Simulation summary

According to r2SCAN, Cu3Al2NiO6 (space group C2/m) has a mean bond length at the Ni site for 6-fold coordination of 2.004 Å and a mean bond length at the Al site for 6-fold coordination of 1.903 Å.

According to r2SCAN, La2AlNiO6 (space group C2/m) has a mean bond length at the Ni site for 6-fold coordination of 1.957 Å and a mean bond length at the Al site for 6-fold coordination of 1.900 Å.

At the PBEsol level, Pr2AlNiO6 (space group R-3) (remark: doubtful) shows a mean bond length at the Ni site for 6-fold coordination of 2.007 Å.